compound & space group & case & functional & result & experiment \\
\hline
Li4Ti5V3O16 & Cm & - & r2SCAN+U & largest atomic moment 1.86 μB; magnetisation 0.00 T; lead of parallel spins over the best other order -2 meV per magnetic atom & - \\
BaGa2I6 & P42/m & - & r2SCAN+rVV10 & shear modulus 3 GPa; Young's modulus 8 GPa & - \\
Sr5Nb3O12F & P63/m & - & r2SCAN+rVV10 & net moment 0.00 μB per atom & - \\
Ga2Sr3As4 & No. 15 & - & DFT-r2SCAN & binding energy of a hydrogen-like donor 18.8 meV; orbital radius of a hydrogen-like donor 21.8 Å; static permittivity that screens a point charge 17.5 & - \\
Sc6BiS4 & No. 194 & - & r2SCAN+rVV10 & volume 19.9 Å³ per atom & - \\
GdAg3Br6 & C2 & - & DFT-HSE06 & calculated band gap 3.30 eV & - \\
orthorhombic Ru2Ge3 & - & - & DFT-HSE06 & calculated least direct gap 0.87 eV & band gap 0.52 eV (low-temperature, thermal gap) \\
orthorhombic CaZrO3 & Pnma & - & DFT-r2SCAN & mean linear thermal expansion at 300 K in the full quasi-harmonic approximation by r2SCAN 8.9 10⁻⁶/K; share of the positive part of the expansion at 300 K that modes with a negative Grüneisen parameter cancel, by r2SCAN 0.00 % & linear thermal expansion coefficient 10.5 10⁻⁶/K (mean) \\
GaPd4La2Ge3 & No. 115 & (112) surface & RPBE & adsorption energy of whole H2S in RPBE -0.33 eV & - \\
rutile hafnium oxide & - & - & B3LYP & calculated least direct gap 5.85 eV; density 9.06 g/cm³ & HfO2 (phase not stated): smallest direct gap 5.9 eV; HfO2 (tetragonal, P42/nmc): density 10010 kg/m³, or 10.01 g/cm³ \\
α-strontium uranate & - & - & HSE06 with spin-orbit coupling where it matters, at 300 K & density-of-states mass of the electrons in HSE06 15.50 mₑ & - \\
Ba2CdAs2 & Cmc21 & - & an optimally tuned hybrid with spin-orbit coupling & calculated band gap 1.13 eV & - \\